| Compound | Symmetry | Functional | Elastic shear modulus [GPa] | Elastic modulus (E) [GPa] | Poisson's ratio | Mass density [g/cc] | Bulk modulus under hydrostatic loading [GPa] | A<sub>U</sub> | expt. |
|---|---|---|---|---|---|---|---|---|---|
| IrAgZn<sub>2</sub> | P4/mmm | r²SCAN | 50.1 | 135 | 0.34 | 12.3 | 139 | 3.5 | - |
| BaMg<sub>2</sub>InGe | I4mm | r²SCAN | 32.9 | 78.6 | 0.19 | 4.57 | 42.6 | 0.25 | - |
| cubic boron arsenide | - | r²SCAN | 137 | 310 | 0.13 | 5.20 | 141 | 0.14 | shear modulus 128 GPa (cubic), Young's modulus 388 GPa (cubic, single crystal), Poisson's ratio 0.22 (cubic), density 5.22 g/cm³, bulk modulus 148 GPa (cubic) |
| GaOF | P4<sub>1</sub>2<sub>1</sub>2 | r²SCAN | 31.4 | 84.7 | 0.35 | 5.20 | 60.0 | 5.6 | - |
| β-silicon tetrabromide | - | r2SCAN+rVV10 | 5.2 | 12.9 | 0.23 | 3.52 | 8.0 | 0.18 | SiBr4 (cubic, Pa-3): density 3.292 g/cm³ (194 K) |
| Zr<sub>2</sub>Cu<sub>2</sub>Zn<sub>15</sub> | R-3m | r²SCAN | 66.8 | 168 | 0.26 | 7.82 | 116 | 0.04 | - |
| Sr2Ag5Ga3 | P-4m2 | r²SCAN | 21.4 | 57.4 | 0.34 | 6.93 | 59.9 | 0.16 | - |
| Ti3O3N2 | Cm | r²SCAN | 93.4 | 243 | 0.30 | 4.00 | 203 | 0.55 | - |